DFT results

compound  symmetry  case  functional  remark  heat of formation [eV atom⁻¹]  experiment
CsTlTiBr6  P3m1  -  r²SCAN  doubtful: it includes the strain energy of another functional's geometry  -1.60  -
Ga3AlP2As2  I212121  -  PBEsol  -  -0.38  -
4H-SiC  P63mc  started as P63mc  r²SCAN  doubtful: it includes the strain energy of another functional's geometry  -0.36  formation enthalpy = -66.6 kJ/mol (4H)
Fe6PtAg  P4/mmm  -  vdW-DF-cx  doubtful: it includes the strain energy of another functional's geometry  0.17  -
CuSbTe2  R3m  -  LDA  -  0.15  -
Sc2InN3  P-3m1  -  PBEsol  doubtful: it includes the strain energy of another functional's geometry  -1.32  -
HfMoO5  I4mm  -  optB88-vdW  -  -2.66  -
TaNbN2  P3m1  -  PET-OMAD-S (machine-learned potential)  -  -0.89  -
Sn2GeSi  P-4m2  -  TPSS  -  0.10  -
KLaHfPbO6  F-43m  -  PBE  doubtful: it includes the strain energy of another functional's geometry  -2.28  -
LuCoIn4  P2/m  -  PBE  -  -0.10  -
HfTaTi2O8  Cmmm  -  PBE  doubtful: it includes the strain energy of another functional's geometry  -3.12  -
In5AlP6  P3m1  -  PBE  doubtful  -0.28  -
Ta4Al3Ru  Im-3m  -  PET-OMat-S (machine-learned potential)  -  0.03  -
BaCaH4  Pmn21  -  SevenNet-l3i5 (machine-learned potential)  -  -0.48  -
DyZrV2Ga2  Amm2  -  PBE  -  -0.22  -
HfSn2SiO8  Cmm2  -  WC  doubtful: it includes the strain energy of another functional's geometry  -2.34  -
beta1-Cu3Al  -  -  SevenNet-l3i5 (machine-learned potential)  -  -0.18  Cu3Al (phase not stated): formation enthalpy = -16.8 kcal/mol (298 K)
Y2InGaO6  P-6m2  -  PBE  doubtful: it includes the strain energy of another functional's geometry  -2.61  -
BaS3  P-421m  -  WC  -  -1.31  -
MnMoP2  P-3m1  -  PET-OMat-S (machine-learned potential)  -  -0.56  -
InAl3O6  Cm  -  RPBE  doubtful: it includes the strain energy of another functional's geometry  -2.35  -
GeS  Cmcm  -  LDA  -  -0.36  GeS (orthorhombic, Pnma): formation enthalpy = -69 kJ/mol
spinel MgIn2Se4  -  -  PET-OMat-S (machine-learned potential)  -  -0.71  -
Pt2PdNiSi4  Pm  -  PBEsol  -  -0.67  -
infinite-layer CaCuO2  -  -  LDA  -  -2.08  -
FeCl2  C2/m  -  PBE+D2  not the ground state; doubtful: it includes the strain energy of another functional's geometry  -0.77  FeCl2 (trigonal, R-3m): formation enthalpy = -342 kJ/mol
HfSiGeO6  P2  -  MACE-MPA-0 (machine-learned potential)  -  -2.72  -
LiCl  Pm-3m  -  LDA  -  -1.76  LiCl (phase not stated): formation enthalpy = -97.6 kcal/mol (from solid metal and gaseous halogen)
CdBe2Ge2  P4/nmm  -  LDA  -  0.25  -
HfZrN2  Pmmn  -  PBE  -  -1.66  -
4H-ZnS  -  P63mc before relaxation  LAK  doubtful: it includes the strain energy of another functional's geometry  -1.10  ZnS (phase not stated): formation enthalpy = -48.5 kcal/mol (298 K)